Relaxed structures from a DFT study of Rh on Ag's site at the 1/2⟨110⟩ edge dislocation in Ag (Fm-3m)

They can include metastable forms and reference structures, such as a clean host or a free molecule. Learned potentials proposed many of the starting structures, and made any amorphous part.

The defect in the dipole's cell (Ag743Rh), relaxed in PBEsol with the first 500 atoms held:
744
Lattice="44.7243 0 0 0.0742 28.0606 2.4825 0 0 9.93" pbc="T T T"
Ag 2.851 1.278 0.74
Ag 5.831 1.37 0.713
Ag 8.823 1.406 0.7
Ag 11.834 1.407 0.698
Ag 14.84 1.382 0.706
Ag 21.371 8.113 0.733
Ag 38.652 0.923 0.821
Ag 41.619 1.02 0.801
Ag 44.594 1.149 0.772
Ag 2.205 8.219 0.763
Ag 18.615 8.267 0.823
Ag 4.942 8.344 0.886
Ag 15.89 8.344 0.969
Ag 7.666 8.354 1.034
Ag 10.408 8.318 1.119
Ag 13.159 8.323 1.093
Ag 7.291 3.689 1.427
Ag 10.323 3.689 1.405
Ag 13.361 3.683 1.412
Ag 16.388 3.652 1.448
Ag 1.283 3.509 1.516
Ag 19.396 3.549 1.497
Ag 4.277 3.631 1.471
Ag 28.517 10.221 1.529
Ag 31.339 10.193 1.513
Ag 34.165 10.188 1.512
Ag 36.99 10.206 1.524
Ag 39.812 10.262 1.542
Ag 34.188 3.17 1.587
Ag 37.128 3.201 1.586
Ag 40.073 3.27 1.574
Ag 43.03 3.377 1.551
Ag 25.702 10.288 1.553
Ag 22.903 10.407 1.585
Ag 42.62 10.367 1.566
Ag 0.684 10.513 1.605
Ag 20.121 10.562 1.635
Ag 39.712 17.345 1.584
Ag 3.462 10.659 1.667
Ag 6.243 10.733 1.748
Ag 17.342 10.686 1.708
Ag 42.49 17.479 1.653
Ag 0.55 17.631 1.697
Ag 3.353 17.748 1.724
Ag 6.171 17.817 1.743
Ag 14.646 17.824 1.748
Ag 9.02 10.729 1.817
Ag 11.79 10.718 1.832
Ag 14.562 10.723 1.789
Ag 8.997 17.844 1.758
Ag 11.822 17.844 1.761
Ag 8.808 5.973 2.09
Ag 11.844 5.965 2.076
Ag 14.892 5.957 2.115
Ag 17.975 5.896 2.209
Ag 5.738 5.956 2.161
Ag 41.464 5.625 2.344
Ag 23.972 5.651 2.331
Ag 44.409 5.737 2.311
Ag 21.005 5.773 2.288
Ag 2.676 5.865 2.253
Ag 38.246 19.675 2.345
Ag 29.819 5.511 2.363
Ag 32.726 5.492 2.366
Ag 35.631 5.503 2.367
Ag 38.542 5.545 2.361
Ag 26.904 5.562 2.354
Ag 35.565 12.558 2.35
Ag 38.371 12.588 2.378
Ag 41.173 12.672 2.41
Ag 43.964 12.809 2.443
Ag 7.437 27.154 2.445
Ag 10.408 27.176 2.444
Ag 13.383 27.163 2.445
Ag 2.026 12.96 2.481
Ag 18.78 12.996 2.5
Ag 4.818 13.067 2.527
Ag 40.976 19.775 2.482
Ag 40.269 26.726 2.541
Ag 43.249 26.849 2.509
Ag 1.503 26.981 2.479
Ag 4.472 27.089 2.455
Ag 7.614 13.105 2.576
Ag 10.404 13.104 2.605
Ag 13.193 13.098 2.594
Ag 15.985 13.076 2.55
Ag 43.745 19.926 2.555
Ag 1.839 20.052 2.575
Ag 4.688 20.14 2.578
Ag 7.549 20.188 2.581
Ag 10.413 20.203 2.584
Ag 13.275 20.193 2.583
Ag 37.287 26.649 2.564
Ag 1.36 1.215 3.238
Ag 4.34 1.331 3.207
Ag 7.325 1.394 3.187
Ag 10.328 1.41 3.181
Ag 13.339 1.399 3.183
Ag 16.335 1.353 3.197
Ag 31.307 7.837 3.17
Ag 34.17 7.833 3.171
Ag 25.595 7.933 3.179
Ag 28.447 7.867 3.174
Ag 37.033 7.854 3.174
Ag 39.893 7.911 3.177
Ag 22.768 8.042 3.195
Ag 42.737 8.008 3.181
Ag 0.821 8.142 3.21
Ag 36.953 14.933 3.188
Ag 39.749 14.986 3.238
Ag 37.169 0.891 3.308
Ag 40.134 0.966 3.295
Ag 43.105 1.082 3.269
Ag 19.987 8.192 3.252
Ag 3.578 8.291 3.299
Ag 42.539 15.107 3.282
Ag 0.601 15.26 3.319
Ag 17.251 8.322 3.375
Ag 6.304 8.363 3.445
Ag 3.395 15.386 3.351
Ag 6.198 15.457 3.383
Ag 9.004 15.478 3.409
Ag 11.808 15.476 3.415
Ag 14.612 15.46 3.395
Ag 0.195 22.325 3.434
Ag 3.134 22.431 3.405
Ag 6.052 22.502 3.391
Ag 8.961 22.537 3.387
Ag 11.866 22.54 3.388
Ag 14.774 22.515 3.392
Ag 14.527 8.338 3.522
Ag 41.941 22.197 3.485
Ag 9.034 8.334 3.572
Ag 11.785 8.315 3.603
Ag 38.895 22.092 3.571
Ag 5.781 3.67 3.93
Ag 8.806 3.692 3.894
Ag 11.843 3.686 3.887
Ag 14.876 3.675 3.91
Ag 41.549 3.32 4.047
Ag 44.516 3.442 4.017
Ag 2.778 3.575 3.977
Ag 17.894 3.609 3.955
Ag 27.108 10.249 4.022
Ag 29.928 10.204 4.002
Ag 32.752 10.188 3.993
Ag 35.578 10.193 3.999
Ag 38.402 10.228 4.015
Ag 24.3 10.341 4.05
Ag 41.218 10.309 4.035
Ag 38.321 17.31 4.025
Ag 35.658 3.181 4.069
Ag 38.599 3.23 4.064
Ag 44.016 10.436 4.065
Ag 21.511 10.482 4.09
Ag 2.073 10.59 4.115
Ag 41.101 17.405 4.104
Ag 18.733 10.634 4.151
Ag 4.852 10.708 4.189
Ag 15.952 10.715 4.233
Ag 43.88 17.557 4.16
Ag 1.949 17.695 4.195
Ag 4.76 17.789 4.216
Ag 7.584 17.835 4.234
Ag 10.41 17.846 4.244
Ag 13.234 17.837 4.239
Ag 43.327 24.556 4.23
Ag 1.575 24.684 4.197
Ag 4.529 24.784 4.176
Ag 7.472 24.844 4.168
Ag 10.412 24.866 4.168
Ag 13.353 24.854 4.169
Ag 7.633 10.738 4.27
Ag 10.406 10.721 4.314
Ag 13.175 10.72 4.3
Ag 40.337 24.427 4.273
Ag 16.433 5.937 4.64
Ag 7.278 5.972 4.6
Ag 10.327 5.968 4.559
Ag 13.363 5.963 4.571
Ag 19.499 5.839 4.736
Ag 4.199 5.92 4.693
Ag 28.363 5.532 4.842
Ag 31.273 5.498 4.847
Ag 34.178 5.494 4.849
Ag 37.086 5.52 4.848
Ag 25.441 5.602 4.827
Ag 40.001 5.581 4.837
Ag 22.495 5.708 4.795
Ag 42.932 5.678 4.812
Ag 1.173 5.801 4.769
Ag 34.163 12.555 4.823
Ag 36.968 12.568 4.845
Ag 39.773 12.623 4.877
Ag 42.57 12.736 4.909
Ag 0.633 12.886 4.944
Ag 39.609 19.711 4.902
Ag 2.988 27.04 4.948
Ag 5.954 27.127 4.931
Ag 14.869 27.143 4.93
Ag 8.922 27.17 4.926
Ag 11.896 27.174 4.927
Ag 3.421 13.022 4.986
Ag 17.383 13.045 5.007
Ag 6.216 13.094 5.035
Ag 42.354 19.851 5.01
Ag 38.779 26.68 5.037
Ag 41.759 26.784 5.008
Ag 44.739 26.916 4.976
Ag 9.01 13.107 5.078
Ag 11.798 13.101 5.087
Ag 14.588 13.092 5.058
Ag 0.425 19.994 5.052
Ag 3.261 20.101 5.06
Ag 6.118 20.168 5.062
Ag 8.981 20.199 5.065
Ag 11.844 20.201 5.067
Ag 14.705 20.178 5.064
Ag 44.594 1.149 5.736
Ag 2.851 1.278 5.705
Ag 5.831 1.37 5.678
Ag 8.823 1.406 5.665
Ag 11.834 1.407 5.663
Ag 14.84 1.382 5.671
Ag 29.877 7.848 5.654
Ag 32.739 7.832 5.652
Ag 35.602 7.84 5.655
Ag 27.019 7.895 5.659
Ag 38.464 7.878 5.658
Ag 24.177 7.982 5.667
Ag 41.318 7.954 5.66
Ag 21.371 8.113 5.698
Ag 44.147 8.07 5.673
Ag 2.206 8.219 5.728
Ag 38.352 14.95 5.695
Ag 41.145 15.039 5.744
Ag 38.651 0.923 5.786
Ag 41.619 1.02 5.766
Ag 18.615 8.267 5.788
Ag 43.932 15.184 5.784
Ag 1.997 15.329 5.818
Ag 4.796 15.429 5.849
Ag 4.942 8.344 5.851
Ag 15.89 8.344 5.934
Ag 16.013 15.44 5.86
Ag 7.601 15.472 5.88
Ag 10.407 15.479 5.898
Ag 13.21 15.471 5.89
Ag 43.437 22.262 5.939
Ag 1.668 22.382 5.9
Ag 4.594 22.471 5.879
Ag 7.507 22.523 5.871
Ag 10.414 22.542 5.87
Ag 13.32 22.531 5.872
Ag 7.666 8.354 5.999
Ag 40.428 22.137 6.005
Ag 10.408 8.318 6.084
Ag 13.159 8.323 6.058
Ag 4.277 3.631 6.436
Ag 7.291 3.689 6.392
Ag 10.324 3.689 6.37
Ag 13.361 3.683 6.378
Ag 16.388 3.652 6.413
Ag 40.073 3.27 6.54
Ag 43.03 3.377 6.516
Ag 1.283 3.509 6.481
Ag 19.396 3.549 6.462
Ag 28.517 10.221 6.494
Ag 31.34 10.193 6.478
Ag 34.165 10.188 6.477
Ag 36.99 10.206 6.489
Ag 25.702 10.289 6.518
Ag 39.812 10.262 6.507
Ag 42.62 10.367 6.531
Ag 39.712 17.345 6.549
Ag 34.188 3.17 6.552
Ag 37.128 3.201 6.55
Ag 22.903 10.407 6.55
Ag 0.684 10.512 6.57
Ag 20.121 10.562 6.6
Ag 3.462 10.659 6.632
Ag 42.49 17.479 6.618
Ag 8.942 24.859 6.65
Ag 6.243 10.733 6.713
Ag 17.343 10.687 6.673
Ag 0.55 17.631 6.662
Ag 3.353 17.748 6.689
Ag 6.171 17.817 6.708
Ag 8.997 17.844 6.723
Ag 11.822 17.844 6.725
Ag 14.646 17.824 6.713
Ag 41.834 24.489 6.733
Ag 0.092 24.622 6.695
Ag 3.054 24.738 6.667
Ag 6.001 24.819 6.653
Ag 14.825 24.834 6.654
Ag 11.883 24.864 6.651
Ag 9.02 10.73 6.781
Ag 11.79 10.718 6.797
Ag 14.563 10.723 6.754
Ag 38.835 24.379 6.779
Ag 11.843 5.965 7.041
Ag 5.738 5.956 7.126
Ag 8.807 5.973 7.055
Ag 14.893 5.957 7.08
Ag 2.676 5.865 7.218
Ag 17.974 5.896 7.174
Ag 29.819 5.511 7.328
Ag 32.726 5.492 7.331
Ag 35.631 5.503 7.332
Ag 38.542 5.546 7.326
Ag 26.904 5.562 7.319
Ag 41.464 5.625 7.309
Ag 23.972 5.651 7.296
Ag 44.409 5.737 7.276
Ag 21.005 5.773 7.252
Ag 35.565 12.558 7.314
Ag 38.371 12.589 7.343
Ag 38.246 19.675 7.31
Ag 41.173 12.673 7.375
Ag 43.964 12.809 7.408
Ag 2.026 12.96 7.446
Ag 40.976 19.775 7.447
Ag 1.503 26.981 7.444
Ag 4.472 27.089 7.42
Ag 7.437 27.154 7.41
Ag 10.408 27.176 7.409
Ag 13.383 27.163 7.411
Ag 18.78 12.996 7.465
Ag 4.818 13.067 7.492
Ag 7.614 13.105 7.541
Ag 15.985 13.076 7.515
Ag 43.745 19.926 7.52
Ag 1.839 20.052 7.54
Ag 4.688 20.14 7.543
Ag 7.549 20.188 7.546
Ag 10.413 20.203 7.549
Ag 13.275 20.193 7.548
Ag 37.287 26.649 7.529
Ag 40.269 26.726 7.506
Ag 43.249 26.849 7.474
Ag 10.404 13.104 7.57
Ag 13.192 13.098 7.559
Ag 10.327 1.41 8.146
Ag 13.339 1.398 8.148
Ag 31.307 7.837 8.135
Ag 34.17 7.833 8.136
Ag 25.595 7.933 8.144
Ag 28.447 7.867 8.139
Ag 37.033 7.854 8.139
Ag 39.893 7.911 8.141
Ag 42.737 8.008 8.146
Ag 43.105 1.082 8.234
Ag 1.36 1.215 8.203
Ag 4.34 1.331 8.172
Ag 7.325 1.394 8.152
Ag 16.335 1.353 8.162
Ag 22.768 8.043 8.16
Ag 0.821 8.142 8.175
Ag 19.987 8.192 8.217
Ag 36.954 14.932 8.153
Ag 39.749 14.986 8.203
Ag 42.539 15.107 8.247
Ag 37.169 0.891 8.273
Ag 40.134 0.966 8.26
Ag 3.578 8.291 8.264
Ag 17.251 8.322 8.34
Ag 0.601 15.26 8.284
Ag 3.395 15.386 8.316
Ag 6.198 15.457 8.348
Ag 6.304 8.363 8.41
Ag 9.004 15.478 8.374
Ag 11.808 15.476 8.38
Ag 14.612 15.46 8.36
Ag 41.941 22.198 8.45
Ag 0.196 22.325 8.399
Ag 3.134 22.43 8.37
Ag 6.052 22.502 8.356
Ag 8.961 22.537 8.352
Ag 11.866 22.54 8.353
Ag 14.774 22.515 8.357
Ag 9.034 8.333 8.537
Ag 14.527 8.338 8.487
Ag 38.895 22.092 8.536
Ag 11.785 8.315 8.568
Ag 2.778 3.575 8.942
Ag 17.894 3.609 8.92
Ag 5.782 3.67 8.895
Ag 8.805 3.692 8.86
Ag 11.843 3.686 8.852
Ag 14.877 3.675 8.874
Ag 35.658 3.181 9.034
Ag 38.599 3.23 9.029
Ag 41.55 3.319 9.012
Ag 44.516 3.442 8.982
Ag 27.108 10.249 8.987
Ag 29.928 10.204 8.967
Ag 32.752 10.188 8.958
Ag 35.578 10.193 8.964
Ag 38.402 10.228 8.98
Ag 24.3 10.341 9.015
Ag 41.218 10.309 9
Ag 44.016 10.436 9.03
Ag 38.321 17.309 8.989
Ag 21.51 10.483 9.055
Ag 2.073 10.59 9.08
Ag 18.732 10.634 9.116
Ag 41.101 17.405 9.068
Ag 43.88 17.557 9.124
Ag 4.529 24.783 9.141
Ag 7.472 24.844 9.133
Ag 10.413 24.866 9.133
Ag 13.353 24.854 9.134
Ag 4.852 10.708 9.154
Ag 7.633 10.737 9.235
Ag 15.952 10.715 9.198
Ag 1.949 17.695 9.159
Ag 4.761 17.789 9.18
Ag 7.584 17.835 9.198
Ag 10.41 17.847 9.208
Ag 13.234 17.837 9.203
Ag 40.337 24.427 9.238
Ag 43.327 24.556 9.195
Ag 1.575 24.684 9.162
Ag 10.405 10.721 9.279
Ag 13.175 10.721 9.265
Ag 10.328 5.968 9.524
Ag 13.363 5.963 9.535
Ag 16.434 5.937 9.606
Ag 7.278 5.973 9.566
Ag 1.173 5.801 9.734
Ag 19.5 5.839 9.701
Ag 4.199 5.92 9.658
Ag 28.363 5.532 9.807
Ag 31.273 5.498 9.812
Ag 34.178 5.494 9.814
Ag 37.086 5.52 9.813
Ag 25.441 5.602 9.792
Ag 40.001 5.581 9.802
Ag 22.495 5.708 9.76
Ag 42.932 5.678 9.777
Ag 34.163 12.555 9.788
Ag 36.968 12.568 9.81
Ag 39.773 12.623 9.842
Ag 42.57 12.736 9.874
Ag 0.633 12.886 9.909
Ag 39.609 19.711 9.866
Ag 44.739 26.916 9.94
Ag 2.988 27.04 9.912
Ag 5.954 27.127 9.895
Ag 14.869 27.143 9.894
Ag 8.921 27.17 9.89
Ag 11.896 27.174 9.892
Ag 3.421 13.022 9.951
Ag 17.383 13.045 9.972
Ag 6.216 13.094 10
Ag 9.01 13.106 10.043
Ag 14.588 13.092 10.023
Ag 42.354 19.851 9.974
Ag 0.425 19.994 10.016
Ag 3.261 20.101 10.024
Ag 6.118 20.168 10.026
Ag 8.981 20.199 10.029
Ag 11.844 20.201 10.031
Ag 14.705 20.178 10.028
Ag 38.779 26.68 10.001
Ag 41.759 26.784 9.972
Ag 11.798 13.101 10.052
Ag 29.877 7.848 10.619
Ag 32.739 7.832 10.617
Ag 35.602 7.84 10.62
Ag 27.019 7.895 10.624
Ag 38.464 7.878 10.623
Ag 24.177 7.982 10.632
Ag 41.318 7.954 10.625
Ag 44.147 8.07 10.638
Ag 38.352 14.95 10.66
Ag 41.145 15.039 10.708
Ag 43.932 15.184 10.748
Ag 1.997 15.329 10.782
Ag 4.796 15.429 10.813
Ag 16.014 15.439 10.824
Ag 7.601 15.472 10.844
Ag 4.595 22.471 10.843
Ag 7.507 22.523 10.835
Ag 10.414 22.542 10.834
Ag 13.32 22.531 10.836
Ag 10.406 15.479 10.862
Ag 13.21 15.471 10.854
Ag 43.437 22.262 10.903
Ag 1.668 22.382 10.864
Ag 40.428 22.137 10.969
Ag 3.054 24.739 11.631
Ag 6.002 24.819 11.617
Ag 14.825 24.834 11.618
Ag 8.943 24.859 11.614
Ag 11.883 24.864 11.615
Ag 38.835 24.379 11.743
Ag 41.834 24.489 11.697
Ag 0.092 24.622 11.659
Ag 17.828 1.309 0.728
Ag 26.766 0.943 0.82
Ag 29.736 0.877 0.828
Ag 32.711 0.855 0.828
Ag 35.684 0.869 0.827
Ag 23.793 1.051 0.796
Ag 20.811 1.186 0.762
Ag 22.384 3.412 1.539
Ag 28.304 3.214 1.582
Ag 31.248 3.173 1.586
Ag 25.352 3.294 1.568
Ag 25.838 17.386 1.588
Ag 23.063 17.527 1.657
Ag 20.272 17.665 1.699
Ag 17.466 17.769 1.727
Ag 32.776 19.72 2.149
Ag 30.035 19.697 2.215
Ag 35.521 19.694 2.201
Ag 32.762 12.556 2.338
Ag 27.154 12.614 2.386
Ag 29.957 12.569 2.354
Ag 24.357 12.711 2.422
Ag 27.313 19.732 2.369
Ag 21.568 12.855 2.459
Ag 24.593 19.827 2.492
Ag 25.286 26.753 2.539
Ag 22.303 26.885 2.506
Ag 19.326 27.014 2.471
Ag 16.354 27.111 2.451
Ag 21.815 19.963 2.556
Ag 18.99 20.08 2.574
Ag 16.137 20.156 2.58
Ag 31.27 26.627 2.574
Ag 34.283 26.621 2.569
Ag 28.27 26.663 2.563
Ag 19.319 1.252 3.227
Ag 31.375 14.932 3.155
Ag 34.163 14.928 3.152
Ag 25.789 15.023 3.243
Ag 28.582 14.953 3.193
Ag 28.252 0.904 3.308
Ag 31.22 0.857 3.308
Ag 34.197 0.856 3.309
Ag 25.281 0.993 3.292
Ag 22.304 1.117 3.261
Ag 23.001 15.152 3.288
Ag 20.213 15.299 3.326
Ag 17.416 15.407 3.36
Ag 20.646 22.357 3.433
Ag 17.696 22.454 3.404
Rh 26.615 22.117 3.548
Ag 23.65 22.236 3.488
Ag 29.649 22.068 3.63
Ag 32.746 22.067 3.675
Ag 35.809 22.061 3.654
Ag 32.775 17.314 3.921
Ag 35.544 17.302 3.948
Ag 23.871 3.348 4.038
Ag 20.892 3.481 4.003
Ag 27.223 17.345 4.029
Ag 30.003 17.307 3.954
Ag 26.83 3.249 4.059
Ag 29.777 3.188 4.067
Ag 32.717 3.165 4.069
Ag 24.449 17.452 4.107
Ag 21.668 17.597 4.162
Ag 18.871 17.724 4.197
Ag 16.058 17.802 4.22
Ag 22.23 24.588 4.224
Ag 19.255 24.713 4.193
Ag 16.298 24.803 4.174
Ag 28.18 24.347 4.3
Ag 31.233 24.336 4.338
Ag 34.287 24.339 4.343
Ag 37.326 24.35 4.316
Ag 25.231 24.445 4.265
Ag 31.403 19.711 4.649
Ag 34.152 19.713 4.642
Ag 36.887 19.675 4.749
Ag 31.36 12.559 4.825
Ag 28.673 19.686 4.766
Ag 28.555 12.585 4.851
Ag 25.754 12.655 4.886
Ag 22.961 12.779 4.922
Ag 25.962 19.778 4.904
Ag 17.84 27.067 4.941
Ag 20.175 12.93 4.961
Ag 23.206 19.888 5.012
Ag 20.406 20.026 5.049
Ag 29.755 26.626 5.047
Ag 35.786 26.628 5.05
Ag 26.777 26.702 5.038
Ag 23.802 26.811 5.003
Ag 20.814 26.95 4.97
Ag 17.567 20.123 5.06
Ag 32.773 26.617 5.053
Ag 32.768 14.932 5.631
Ag 35.557 14.928 5.649
Ag 20.812 1.186 5.726
Ag 17.828 1.309 5.693
Ag 29.98 14.934 5.653
Ag 27.185 14.977 5.7
Ag 24.394 15.078 5.749
Ag 26.767 0.946 5.786
Ag 29.738 0.879 5.793
Ag 32.709 0.853 5.79
Ag 35.683 0.868 5.791
Ag 23.792 1.054 5.762
Ag 21.607 15.226 5.79
Ag 18.815 15.36 5.825
Ag 22.119 22.296 5.936
Ag 19.16 22.409 5.897
Ag 16.232 22.488 5.879
Ag 28.114 22.084 6.039
Ag 25.13 22.179 5.975
Ag 31.227 22.064 6.144
Ag 37.351 22.067 6.102
Ag 34.283 22.065 6.152
Ag 31.389 17.312 6.412
Ag 34.158 17.311 6.409
Ag 28.305 3.216 6.547
Ag 25.352 3.296 6.533
Ag 22.383 3.414 6.505
Ag 28.616 17.311 6.47
Ag 36.931 17.297 6.465
Ag 25.835 17.388 6.546
Ag 31.249 3.174 6.551
Ag 23.058 17.521 6.62
Ag 20.271 17.665 6.663
Ag 17.466 17.769 6.692
Ag 23.723 24.521 6.728
Ag 20.74 24.654 6.69
Ag 17.774 24.764 6.664
Ag 29.71 24.34 6.806
Ag 32.758 24.338 6.825
Ag 35.81 24.341 6.816
Ag 26.711 24.415 6.788
Ag 32.776 19.721 7.113
Ag 30.035 19.693 7.182
Ag 35.522 19.694 7.166
Ag 29.957 12.568 7.32
Ag 32.761 12.556 7.303
Ag 27.314 19.7 7.324
Ag 27.154 12.612 7.351
Ag 24.357 12.709 7.387
Ag 21.568 12.855 7.424
Ag 24.584 19.819 7.448
Ag 19.326 27.013 7.436
Ag 16.355 27.111 7.416
Ag 21.81 19.962 7.518
Ag 18.989 20.08 7.54
Ag 16.137 20.155 7.544
Ag 31.264 26.622 7.532
Ag 34.28 26.619 7.534
Ag 28.272 26.667 7.533
Ag 25.286 26.759 7.509
Ag 22.306 26.883 7.467
Ag 31.374 14.935 8.12
Ag 34.162 14.929 8.118
Ag 22.301 1.12 8.228
Ag 19.319 1.252 8.191
Ag 28.582 14.95 8.159
Ag 25.789 15.019 8.207
Ag 28.252 0.907 8.272
Ag 31.226 0.864 8.276
Ag 34.198 0.857 8.273
Ag 25.28 0.994 8.256
Ag 23.001 15.151 8.253
Ag 20.212 15.298 8.291
Ag 17.416 15.407 8.325
Ag 23.623 22.234 8.449
Ag 20.635 22.357 8.398
Ag 17.695 22.454 8.37
Ag 26.639 22.12 8.522
Ag 29.688 22.07 8.598
Ag 32.759 22.067 8.64
Ag 35.811 22.061 8.619
Ag 30.002 17.31 8.921
Ag 32.773 17.316 8.886
Ag 35.543 17.301 8.913
Ag 26.83 3.249 9.025
Ag 29.777 3.189 9.033
Ag 32.719 3.168 9.034
Ag 23.871 3.349 9.003
Ag 20.891 3.482 8.967
Ag 27.225 17.336 8.993
Ag 24.447 17.445 9.07
Ag 21.667 17.595 9.127
Ag 16.299 24.804 9.14
Ag 18.872 17.724 9.162
Ag 16.058 17.802 9.186
Ag 25.214 24.459 9.244
Ag 22.228 24.589 9.19
Ag 19.253 24.714 9.157
Ag 31.239 24.341 9.303
Ag 34.287 24.34 9.306
Ag 28.217 24.37 9.289
Ag 37.325 24.35 9.282
Ag 31.401 19.714 9.617
Ag 34.151 19.714 9.607
Ag 28.668 19.693 9.734
Ag 36.886 19.675 9.715
Ag 28.555 12.585 9.816
Ag 31.36 12.562 9.79
Ag 25.754 12.654 9.851
Ag 22.962 12.779 9.887
Ag 20.175 12.932 9.926
Ag 25.948 19.742 9.876
Ag 20.813 26.951 9.933
Ag 17.839 27.068 9.907
Ag 23.203 19.889 9.976
Ag 20.406 20.027 10.017
Ag 17.565 20.123 10.026
Ag 29.771 26.643 10.019
Ag 32.774 26.619 10.017
Ag 35.787 26.629 10.014
Ag 26.778 26.701 10.008
Ag 23.793 26.819 9.971
Ag 29.978 14.939 10.62
Ag 32.768 14.933 10.596
Ag 35.557 14.928 10.614
Ag 27.185 14.977 10.665
Ag 24.394 15.079 10.714
Ag 21.608 15.229 10.756
Ag 18.815 15.36 10.79
Ag 16.233 22.489 10.844
Ag 22.125 22.297 10.904
Ag 19.162 22.41 10.865
Ag 25.149 22.171 10.992
Ag 28.154 22.092 11.075
Ag 31.231 22.069 11.114
Ag 34.283 22.065 11.121
Ag 37.35 22.068 11.067
Ag 28.609 17.323 11.438
Ag 31.387 17.314 11.379
Ag 34.157 17.311 11.374
Ag 36.931 17.297 11.43
Ag 17.777 24.764 11.63
Ag 23.714 24.524 11.694
Ag 20.739 24.654 11.655
Ag 32.764 24.342 11.793
Ag 35.808 24.341 11.781
Ag 26.71 24.392 11.761
Ag 29.732 24.354 11.777
